DFT results

According to DFT (PBEsol), PtSO4 (I-4) has a lowest optical phonon frequency at Γ (imaginary shown as negative) of 173.9 cm-1, an average high-frequency dielectric constant of 4.825 and a long-wavelength index of refraction (isotropic average) of 2.196.

According to DFT (PBEsol), AgCuAl2S4 (I-42m) (remark: doubtful) has an average high-frequency dielectric constant of 6.510 and a long-wavelength index of refraction (isotropic average) of 2.551.

According to HLE17, ZrRuFeGe (F-43m) (remark: doubtful: the gap is so narrow that the bands may be crossed or inverted) has a theoretical lowest direct band-gap energy E_dir of 0.103 eV.

According to r2SCAN+D3(BJ), Sr2YBiO6 (C2/m) has an average high-frequency dielectric constant of 4.134 and a long-wavelength index of refraction (isotropic average) of 2.033.

According to HSE03, AgCoZnGa (F-43m) (on the lattice of IrCoZnGa) has a theoretical band gap of 0.0 eV.

According to TASK, Ga5N4Sb (Imm2) (same cell size and shape as Ga5N4As) has a mean density of states in a window of roughly ±0.2 eV centred on EF of 0.083 states/eV per atom.

According to r2SCAN+rVV10, SnGeTe2 (Pm) has a crystal density of 5.569 g/cm^3, a mean nearest-neighbour distance of 2.798 angstrom, an average bond length from Ge to its 3 closest atoms of 2.762 angstrom and an average bond length from Sn to its 3 closest atoms of 2.936 angstrom.

According to GFN1-xTB (tight binding), ordered Si0.5Ge0.5 (P-3m1) (+1.5% (0001) biaxial strain, out-of-plane dimension fixed) has an E_strain of 5.797 meV/atom and an average in-plane normal stress (+ tensile, − compressive) of 2.584 GPa.

At the DFT (PBEsol) level, InAl2P3 (I-4m2) (+1% uniaxial strain along [001]) shows a theoretical band gap of 1.4 eV.

According to BEEF-vdW, V4CN (P-3m1) has a formation energy of -0.7 eV/atom.

According to GFN1-xTB (tight binding), CuAu-type In0.5Ga0.5P (uniaxial strain ε = +0.5% along [001]) has an E_strain of 0.118 meV/atom and a σ (uniaxial, tension positive) of 0.307 GPa.

At the DFT-LDA level, CrSn2 (P6222) (remark: not the ground state; doubtful: it includes the strain energy of another functional's geometry) shows a formation energy of 0.5 eV/atom.